Calculated properties

Calculations on Mn2Au6Al [P42/mnm] with DFT (r2SCAN) yield a mean Bader basin volume (Mn) of 10.8 Å³, a mean Bader basin volume (Au) of 20.4 Å³ and a mean Bader basin volume (Al) of 6.0 Å³.
With DFT (r2SCAN), we obtain for LaCoSn2 [Cmcm] a mean Bader basin volume (La) of 23.1 Å³, a mean Bader basin volume (Co) of 17.4 Å³ and a mean Bader basin volume (Sn) of 26.6 Å³.
With DFT (r2SCAN), we obtain for Ga2Ni5Ca [Immm, orthorhombic] a mean Bader basin volume (Ca) of 12.8 Å³, a mean Bader basin volume (Ni) of 14.1 Å³ and a mean Bader basin volume (Ga) of 14.4 Å³.
Calculations on CaI2 [P-3m1] with r2SCAN+rVV10 yield a mean Bader basin volume (Ca) of 14.5 Å³ and a mean Bader basin volume (I) of 52.6 Å³.